Calculated properties

Within BEEF-vdW, RuCo3Ni3 in R3m is found to have a theoretical bandgap of 0.00 eV.

the calcium magnesium copper arsenide CaMgCu2As2 in P-3m1, trigonal was studied in optPBE-vdW, where its theoretical bandgap equals 0.00 eV.

Within r2SCAN50, Hf3PtS2Se6 in P2/m, monoclinic (uniaxially strained by +0.5% along [010]) is found to have a theoretical bandgap of 3.09 eV.

TiPt3Al5 in Imm2 (+3% uniaxial strain along [100]) was studied in LAK, where its theoretical bandgap equals 0.00 eV.

C7H5NO5 in P-1, triclinic (biaxially strained by +0.75% in the (001) plane) was studied in HSE06+D3, where its theoretical bandgap equals 3.65 eV.

BiTeS in C2/m (-1% biaxial strain in the (001) plane) was studied in DFT-PBEsol, where its theoretical bandgap equals 0.00 eV.

the silver gold mercury oxide Ag3AuHg2O8 in P-1, triclinic was studied in DFT-r2SCAN (remark: doubtful: two programs disagree under PBEsol), where its theoretical bandgap equals 0.86 eV.

intermetallic YZrTiNi9 in R3m, rhombohedral (biaxially strained by -2% in the (0001) plane) was studied in DFT-HSE06, where its theoretical bandgap equals 0.00 eV.

intermetallic YMgAl4 in F-43m, cubic was studied in DFT-HSE06, where its theoretical bandgap equals 0.00 eV.

CuAu-ordered CuInS2 (uniaxially strained by -1% along [110]) was studied in DFT-HSE06, where its theoretical bandgap equals 1.24 eV. Experiment gives unstrained CuInS2 (chalcopyrite, I-42d) a band gap of 1.53 eV.

GeSc4STe6 in P-3m1, trigonal was studied in DFT (LDA) (remark: doubtful: the gap is so narrow that the bands may be crossed or inverted), where its theoretical bandgap equals 0.09 eV.

Within r2SCAN+D3(BJ), the indium selenide InSe in I4/mmm, tetragonal (biaxially strained by +1% in the (001) plane) is found to have a theoretical bandgap of 0.00 eV. As measured, unstrained InSe (phase not stated) has a band gap of 1.19 eV (single crystal, 293 K).